Calculations on Sn on Hf's site next to interstitial Cu in monoclinic HfO2 in P21/c (charge +1) with r2SCAN meta-GGA (remark: such values missed their lab check) yield an initial-state O 1s core-level binding energy shift relative to the pristine crystal for an atom 1.7 Å from the defect center of 0.90 eV, an O 1s binding-energy shift from the defect-free crystal in the initial-state approximation (average of 2 atoms 1.9 Å from the defect center) of 0.48 eV, an initial-state O 1s core-level binding energy shift relative to the pristine crystal for an atom 2.3 Å from the defect center of -0.12 eV, an initial-state O 1s BE shift vs. pristine bulk (one atom at 2.9 Å from the defect center, lower-valued of 2 distinct environments there) of 0.76 eV, an O 1s BE shift vs. defect-free bulk in the initial-state approximation (single atom 2.9 Å from the defect centre, higher-valued of 2 environments at this distance) of 0.86 eV and an initial-state O 1s core-level binding energy shift relative to the pristine crystal for an atom 3.0 Å from the defect center of 0.46 eV.